Computed values

Within RPBE on r2SCAN geometries, molybdenum impurity atoms dissolved in AlOs (Pm-3m) (rich limits set by the pure elements or spontaneous vacancies, ignoring other compounds) (remark: the same calculation in r2SCAN missed its lab check; this route is in doubt) is found to have an equilibrium activation energy of diffusion by Os vacancies, from its most stable site (Os-rich) of 4.82 eV and an equilibrium activation energy of diffusion by Os vacancies, from its most stable site (Al-rich) of 3.06 eV.